r2SCAN meta-GGA run on PtNiCo4Fe6 in C2/m, #12 (remark: doubtful: it includes the strain energy of another functional's geometry) finished: ΔE_mix vs. Cmmm Fe3Co2Ni and Cmmm Fe3Co2Pt = -8.022 meV per atom